First-principles data

| formula | system | theory | remark | result |
|---|---|---|---|---|
| α-quartz SiO₂(10-10) with 7.6 vicinal OH/nm² | Cl atom (bonded to Zr; one of 4 alike) of intact adsorbed ZrCl4, 0.76 nm⁻² coverage | PBEsol ΔSCF on r2SCAN+rVV10 geometries | not checked against measurements | Cl 2p3/2 core-level shift (CLS) from the line of Cl bound to Zr in gas-phase ZrCl₄ -1.27 eV |
| bare Rh(111) | Cl atom (bonded to In, and to Rh of the surface; one of 3 alike) of intact adsorbed InCl3, coverage 1.01 per nm² | RPBE ΔSCF on r2SCAN+rVV10 geometries | not checked against measurements; at best metastable, as a reacted form is lower | ΔBE(Cl 2p3/2) vs. Cl bonded to In in InCl₃(g) (adsorbate-free surface work function Φ added) -3.14 eV |
| hydroxylated (001) surface of monoclinic HfO₂ with 7.6 bridging OH groups per nm² | Cl atom (bonded to Hf; one of 2 alike) of intact adsorbed HfCl4, 0.95 nm⁻² coverage | HSE06 ΔSCF on r2SCAN+rVV10 geometries | not checked against measurements; partly dissociated, with a bond stretched by over 18% | Cl 2p3/2 core-level shift (CLS) from the line of Cl bound to Hf in gas-phase HfCl₄ -3.13 eV |